TaPt2, (001) film, about 8 Å thick ({11-20} on the underlying hexagonal axes)
functional: PBEsol
work function: 4.27 eV

Hf2NbS8Sn (#10), sheet, layer count 1
functional: r²SCAN+D3(BJ)-ATM+SOC
work function: 5.57 eV

Ba6Pd2Zn(11-20) slab (#162), 15.7 Å thick layer
functional: HISS
work function: 2.26 eV

Ti4SnTe8 (F-43m), (001) surface, 11.2 Å film
functional: PBEsol
work function: 4.64 eV

Pt4Cu5Ge (P-1), (100) surface, 8.5 Å film
functional: HSE06
work function: 4.86 eV

Al3Ir2RhZr3(10-10) slab (#189), 6.1 Å thick layer
functional: PBEsol
work function: 3.67 eV

V2IrC (P63/mmc), (11-20) surface, 7.1 Å film
functional: v2-sregTM
work function: 4.31 eV

AuNi, (001) film, ca. 14 Å thick, outermost gold exchanged for palladium
functional: optB86b-vdW
work function: 5.06 eV

AlRu2Sc3(110) slab (#123), 6.9 Å thick layer
functional: r²SCAN+SOC
work function: 4.17 eV

Au2Nb3(110) slab (#139), 4.8 Å thick layer
functional: r²SCAN+SOC
work function: 4.48 eV

Ge2Ir2U(100) slab (#129), 6.2 Å thick layer
functional: PBEsol
remark: not the ground state
work function: 4.09 eV

NiPd5(10-10) slab (#155), 8.1 Å thick layer
functional: HSE06
work function: 4.62 eV

Fe3PtPd2 (Pmmm), (110) surface, 4.3 Å film
functional: BEEF-vdW
work function: 5.01 eV

MoS4V (#8), sheet, 2-layer stack
functional: HSE12
work function: 6.20 eV

SbSe2 (R-3m), sheet, 4 layers
functional: r²SCAN+D3(BJ)
remark: doubtful: the result may have an error that comes from the set-up or the analysis
work function: 5.43 eV

Ir5Ti(010) slab (#65), 11.6 Å thick layer
functional: HSE06
work function: 5.00 eV

LaSSeY(11-20) slab (#160), 4.0 Å thick layer
functional: HSE06
work function: 2.58 eV

Al3Hf3IrSi2(10-10) slab (#189), 17.0 Å thick layer
functional: r²SCAN+D3(BJ)
work function: 3.57 eV

Cu2NiPd(11-20) slab (#166), 3.9 Å thick layer
functional: HSEsol
remark: doubtful
work function: 4.54 eV

Hf2N(11-20) slab (#164), 14.4 Å thick layer
functional: HSE06
work function: 3.10 eV

Co3Fe(10-10) slab (#164), 6.4 Å thick layer
functional: HSE06
work function: 4.53 eV

Pd3Te2, (010) film, ca. 11 Å thick
functional: HSE06
work function: 4.74 eV

Ga2Rh2Sr(100) slab (#139), 6.5 Å thick layer
functional: HISS+SOC
work function: 3.60 eV

Ge6Ni6Y(10-11) slab (#191), 11.5 Å thick layer
functional: HISS
work function: 4.88 eV

Au2SiTe4(101) slab (#121), 15.6 Å thick layer
functional: HSE06
work function: 5.25 eV

In4IrRh2(10-11) slab (#166), 3.8 Å thick layer
functional: r2SCAN
work function: 3.80 eV

Ni3Sc2Si(10-10) slab (#194), 12.8 Å thick layer
functional: HSE06
work function: 3.60 eV

Al2NbTa2, (100) film, ca. 14 Å thick, in the ordered crystal's own setting, outermost Al sites occupied by Ga
functional: optB88-vdW
work function: 4.25 eV

Cu3HfTi(100) slab (#129), 6.3 Å thick layer
functional: r2SCAN
work function: 3.82 eV

Rh3W(111) slab (#221), 11.0 Å thick layer
functional: r²SCAN+SOC
work function: 5.20 eV

TiPt4, (001) film, about 14 Å thick (on the ordered crystal's own axes), with Ni for the outermost Pt
functional: OFR2
work function: 4.25 eV

Au4BiPd4, (100) film, ca. 9 Å thick, in the ordered crystal's own setting, outermost Au sites occupied by Cu
functional: PBEsol
work function: 4.59 eV